Simulation summary

[MS2] hcp Ag, (0001) surface, 4.7 Å slab (remark: doubtful: the k-mesh, or the interpolation on it, may be too coarse): work function = 4.71 eV; vs observed: Ag (Fm-3m): work function 4.52 eV
[DFT-LDA] D022 Al3Ta, (100) surface, 15.3 Å slab: work function = 4.52 eV; vs observed: Al3Ta (phase not stated): work function 3 eV (1500 K, approximate)